DFT results

r2SCAN+rVV10 predicts that C8H2O3Cl2 [C2/c] has an electron effective mass m* of 7.10 m0.
r2SCAN predicts that orthorhombic Y3Ni4Ge4 [Immm] has a perceptual lightness L* of 74, a CIELAB a* of 3, a CIELAB b* of 16 and a CIELAB chroma C* of 16.
r2SCAN gives triclinic Ca2Ru7O18 [P-1] an elastic modulus c11 of 230 GPa, an elastic modulus c12 of 79.3 GPa, an elastic modulus c13 of 88.8 GPa, an elastic modulus c22 of 233 GPa, an elastic modulus c23 of 90.8 GPa and an elastic modulus c33 of 183 GPa.
r2SCAN+rVV10 predicts that Tl3Tm2SbS6 [C2/m] has a formation energy per atom of -1.3 eV per atom.
r2SCAN predicts that cubic K2CeTeO6 [Fm-3m] has a V_zz at the K nucleus of 0.00 ×10²¹ V/m², a V_zz at the Ce nucleus of 0.00 ×10²¹ V/m², a V_zz at the Te nucleus of 0.00 ×10²¹ V/m², a V_zz at the O nucleus of 11.0 ×10²¹ V/m², a (V_xx − V_yy)/V_zz at the O site of 0.00 and an O NQCC (absolute value) of 6.81 MHz.
r2SCAN gives iridium-193 Mössbauer spectra of orthorhombic Hf4Fe3Ir [Pmmm] an Ir isomer shift relative to Ir metal of 1.79 mm/s.
r2SCAN gives orthorhombic V6Mo5Si [Immm] an interband part of Im ε(ω) at a photon energy of 3 eV of 26 and an interband part of Im ε(ω) at a photon energy of 5 eV of 15.
r2SCAN predicts that tetragonal BaZn2SnSi [I4mm] has a V_zz at the Ba nucleus of 4.46 ×10²¹ V/m², a (V_xx − V_yy)/V_zz at the Ba site of 0.00, a Ba NQCC (absolute value) of 25.4 MHz, a highest Ba NQR frequency of 12.7 MHz, a V_zz at the Zn nucleus of -2.03 ×10²¹ V/m² and a (V_xx − V_yy)/V_zz at the Zn site of 0.86.
r2SCAN predicts that monoclinic AgGa2Al6 [C2/c] has an interband part of Im ε(ω) at a photon energy of 3 eV of 10 and an interband part of Im ε(ω) at a photon energy of 5 eV of 1.9.
HSE06 predicts that monoclinic SrZnIrO5 [C2/c] has a calculated min. direct gap of 1.62 eV.
r2SCAN+rVV10 gives Ti2VTe6 [C2/m] an avg. Bader charge (Ti) of 1.47 e, an avg. Bader charge (V) of 1.15 e and an avg. Bader charge (Te) of -0.68 e.
r2SCAN predicts that Zr4Al11Si [Pmmm] has a Re(ε) at 633 nm of 5.8 and an imaginary part of the relative permittivity at 633 nm of 33.